Calculated properties

compound & theory & valence offset (film less substrate) [eV] & conduction offset (film less substrate) [eV] \\
\hline
Fm-3m SrCl2(110) on P41212 TeO2(110) & r2SCAN+rVV10 with HSE06 band edges & -0.457 & 2.07 \\
cubic BaO(100)/cubic CaSe(100) heterojunction & r2SCAN+rVV10 with HSE06 band edges & 0.101 & 0.482 \\
Pbcn AlTaO4(010) on F-43m InAs(110) & r2SCAN+rVV10 with HSE06 band edges & -2.55 & 2.15 \\
hexagonal CdS(11-20)/rhombohedral RbLuO$_{2}$(10-14) heterojunction & r2SCAN+rVV10 with HSE06 band edges & -0.544 & -3.52 \\
tetragonal InGaAs$_{2}$(100) [zincblende (110)]/orthorhombic Ba$_{2}$PdF$_{6}$(100) heterojunction & r2SCAN+rVV10 with HSE06 band edges & 3.27 & -0.196 \\
I4/mcm KInTe2(110) on P-3m1 MgI2(0001) & r2SCAN+rVV10 with HSE06 band edges & 2.82 & 0.292 \\
tetragonal BaTiO$_{3}$(110)/orthorhombic Ca$_{3}$GeO(121) heterojunction & r2SCAN+rVV10 with HSE06 band edges & -3.69 & -1.01 \\
orthorhombic Ba$_{3}$P$_{4}$(110)/hexagonal ZnS(10-10) [4H polytype] heterojunction & r2SCAN+rVV10 with HSE06 band edges & 1.89 & -0.484 \\
Fm-3m Ba2MgWO6(110) on Fd-3m Ge(110), fit 2 & r2SCAN+rVV10 with HSE06 band edges & -4.12 & -0.498 \\
orthorhombic Sr$_{2}$Nb$_{2}$O$_{7}$(010)/orthorhombic InS(010) heterojunction & r2SCAN+rVV10 with HSE06 band edges & -2.64 & -0.472 \\
Fm-3m AgCl(100) on Fd-3m Ge(100), fit 4 & r2SCAN+rVV10 with HSE06 band edges & -1.43 & 0.254 \\
cubic GeTe(110)/ferroelectric orthorhombic ZrO$_{2}$(110) heterojunction & r2SCAN+rVV10 with HSE06 band edges & 3.60 & -1.62 \\